Computed values

Crystal, Case, Theory, Remark, Result
reaction tmeda* → CH3N(CH3)CH2CHN(CH3)CH3* + H* on Ni/Si-terminated NiSi(010) (axes b < a < c), tmeda: tetramethylethylenediamine, optB88-vdW//rev-vdW-DF2, not checked against measurements, "energy change of the surface reaction, each species adsorbed on its own -0.75 eV"
Langmuir–Hinshelwood step TaBr* + H* → Ta* + HBr* on Al-terminated Al3Ta(110), -, r2SCAN+rVV10//rev-vdW-DF2, this method puts whole depositions too far uphill, "energy change of the surface reaction, each species adsorbed on its own 2.40 eV"
reaction Ni(Me-amd)* → Ni(CH3NC(CH2)NCH3)* + H* on Si-terminated NiSi2(111), "Me-amd: N,N'-dimethylacetamidinate", RPBE//rev-vdW-DF2, this method puts whole depositions too far uphill, "energy change of the surface reaction, each species adsorbed on its own 1.25 eV"
reaction cyclo[CCHCHCHCH]* → cyclo[CCCHCHCH]* + H* on Al/Sc-terminated Al3Sc(111) precovered with 13.8 Al per nm², periodic surface cell of 1.16 square nanometres, RPBE//rev-vdW-DF2, not checked against measurements; the surface itself rearranges; an adsorbed state may be short-lived, "energy change of the surface reaction, each species adsorbed on its own 0.35 eV"
amorphous Si3N4 with 4.3 NH2 and 4.3 NH per nm², "etch step (*N)3Si(NH2) + HCl(g) → (*N)2SiCl(NH2) + *NH (HCl breaking the Si-N back bond), at the Si that starts bonded to N at 1.72, N at 1.75, N at 1.77 and N at 1.77 Å, whose 1.77 Å bond breaks, 1.16 nm² cell", RPBE//r2SCAN+rVV10, "not checked against measurements; its edge-sharing tetrahedra may be unusually reactive; one patch of a glass that a learned potential made; one site of one small amorphous model; the surface is metastable, as it has a lower form", ΔE_rxn from isolated reactants to product 0.29 eV
reaction TiCl4* + SiH3* → TiCl3* + SiH3Cl* on Si-terminated TiSi(210) (axes b < c < a), -, optB88-vdW//rev-vdW-DF2, this method puts whole depositions too far uphill, "energy change of the surface reaction, each species adsorbed on its own 0.11 eV"
reaction CH3C(O)CC(CH3)O* → CH3CCC(CH3)O* + O* on Ru/Si-terminated CsCl-type RuSi(110), -, optB88-vdW//rev-vdW-DF2, not checked against measurements, "energy change of the surface reaction, each species adsorbed on its own 0.05 eV"
surface dissociation step CH3CNCH* + * → CH2CNCH* + H* on Al/Ir-terminated IrAl(110), -, optB88-vdW//rev-vdW-DF2, not checked against measurements, "energy change of the surface reaction, each species adsorbed on its own 0.32 eV"
clean W(110) surface, "reaction [C4H11OSi]* + Hf(NMe2)4 → NMe2* + [C4H11OSi]Hf(NMe2)3* (Hf(NMe2)4 = tetrakis(dimethylamido)hafnium) at a full inhibitor layer of methoxytrimethylsilane (bound by SiMe3(OMe) → SiC4H11O* + ½ H2; 2.7 per nm²), 1.48 nm² periodic slab model", optB88-vdW//r2SCAN+rVV10, not checked against measurements, ΔE_r for forming the adsorbed products from the non-interacting reactants 0.75 eV
amorphous HfO2 with 6.7 × 10¹⁴ F atoms/cm², "reaction BuSH → SBu* + H* (by S-H scission; BuSH = butanethiol), 1.19 nm² periodic slab model", HSE06-D3(BJ)//r2SCAN+rVV10, not checked against measurements; one patch of a glass that a learned potential made; the slab has a lower form, ΔE_r for forming the adsorbed products from the non-interacting reactants -0.80 eV
the reaction Ti(CH3CH(CH3)O)(NH2)* → Ti(NH2)* + CH3CH(CH3)O* on N/Ti-terminated TiN(100), -, optB88-vdW//rev-vdW-DF2, this method puts whole depositions too far uphill, "energy change of the surface reaction, each species adsorbed on its own 1.79 eV"
amorphous carbon-doped silicon oxide (SiCOH) with a methyl/Si molar ratio of one third (represented by Si30C10O55H30), "reaction Si-O + HCl → Si-Cl + H-O of one molecule with one Si-O bond, site selected as typical, Si–O distance 1.62 Å, first shell of 4 O for the attacked Si and 2 Si for the leaving O, Si–O–Si = 132°", PBE0-D3(BJ) on r2SCAN+rVV10 geometries, the same calculation in r2SCAN+rVV10 missed its lab check on reaction energies; the glass is a bond-switching model, "energy of reaction from the separated gas molecule and glass, negative when energetically favored 0.62 eV"
clean Cu(111) surface, "reaction HCOOH → O2CH* + H* (by O-H scission), 0.88 nm² periodic slab model", optB88-vdW//r2SCAN+rVV10, not checked against measurements, ΔE_r for forming the adsorbed products from the non-interacting reactants -0.78 eV
amorphous TiO2 surface with an OH density of 4.1 nm⁻², "reaction O-H* + HfCp(NMe2)3 → O-Hf(C5H5)(NMe2)2* + HNMe2 (HfCp(NMe2)3 = (cyclopentadienyl)tris(dimethylamido)hafnium), 1.46 nm² periodic slab model", rev-vdW-DF2//r2SCAN+rVV10, not checked against measurements; one patch of a glass that a learned potential made, "ΔE_r for forming the adsorbed products from the non-interacting reactants -2.91 eV; reaction energy to the fully separated products, referenced to the separated reactants -1.56 eV; desorption energy of the gaseous by-product 1.35 eV"
dissociation of adsorbed cyclo[CH2CH2CHCHCH] into adsorbed cyclopentadiene and H on the Al-terminated (110) surface of Al3Ti, -, optB88-vdW//rev-vdW-DF2, not checked against measurements, "energy change of the surface reaction, each species adsorbed on its own 0.38 eV"
conversion of adsorbed MoF6 and adsorbed SiI3 into adsorbed MoF5 and adsorbed SiFI3 on Si-terminated tetragonal MoSi2(112), -, RPBE//rev-vdW-DF2, this method puts whole depositions too far uphill; an adsorbate has partly split, "energy change of the surface reaction, each species adsorbed on its own -0.39 eV"
AlH3(N(CH3)3)* → AlH2(N(CH3)3)* + H* on Ru(0001), -, RPBE//rev-vdW-DF2, this method puts whole depositions too far uphill, "energy change of the surface reaction, each species adsorbed on its own -0.02 eV"
CH2CH* + O* → CH2C* + OH* step on the (111) surface of Ir, -, optB88-vdW//rev-vdW-DF2, not checked against measurements, "energy change of the surface reaction, each species adsorbed on its own -0.14 eV"
LaAlO3 in the amorphous state, "reaction La-O + H2O → La-OH + H-O of one molecule with one La-O bond, attack at La in 8-fold O coordination, breaking a typical 2.5 Å bond to O, which has 1 Al and 3 La nearest neighbors and bond angles of 92°, 98° and 104° with that bond", r2SCAN on r2SCAN+rVV10 geometries, the same calculation in r2SCAN+rVV10 missed its lab check on reaction energies; a learned potential made the glass; other bonds change too; the search is unsure in glasses with a metal; the attacked bond doesn't fully break, "energy of reaction from the separated gas molecule and glass, negative when energetically favored -0.08 eV"
the reaction NH2* → NH* + H* on Si/Ti-terminated C54-TiSi2(131) (axes a < b < c), -, RPBE//rev-vdW-DF2, not checked against measurements, "energy change of the surface reaction, each species adsorbed on its own -0.25 eV"
*MoCl4 → *MoCl3 + *Cl over Mo(110), -, RPBE//rev-vdW-DF2, this method puts whole depositions too far uphill, "energy change of the surface reaction, each species adsorbed on its own 0.02 eV"
conversion of the ring species cyclo[CH(SiI)CHCHCHCH]* to cyclo[CH(Si)CHCHCHCH]* with release of I* onto Co/Si-terminated CoSi(100), -, rev-vdW-DF2, not checked against measurements, "energy change of the surface reaction, each species adsorbed on its own 0.29 eV"
amorphous Si2N2O, "reaction Si-O + NH3 → Si-NH2 + H-O of one molecule with one Si-O bond, at one 1.67 Å bond picked for a low product, with the attacked Si bonded to 2 O and 2 N, and the leaving O to 2 Si at an angle of 89° to the bond", rev-vdW-DF2 on r2SCAN+rVV10 geometries, the same calculation in r2SCAN+rVV10 missed its lab check on reaction energies; a learned potential made the glass; other bonds change too, "energy of reaction from the separated gas molecule and glass, negative when energetically favored 0.08 eV"
ligand dissociation Zn(C2H5)(acac)* → acac* + Zn(C2H5)* on the (111) facet of Rh, acac: acetylacetonate, rev-vdW-DF2, this method puts whole depositions too far uphill, "energy change of the surface reaction, each species adsorbed on its own 0.02 eV"